{"compound": "Zn on Al's site near the interface of amorphous Al2O3 on amorphous InGa3Zn2O8", "system": "4.8 Å into the amorphous Al2O3 from interface 2, at a site bonded to 5 O", "method": "HSE06", "remark": "one site in one model; shallow levels aren't counted; a stable charge may be missing", "thermodynamically stable charge state for all Fermi levels in the gap of amorphous InGa₃Zn₂O₈ [e]": -1}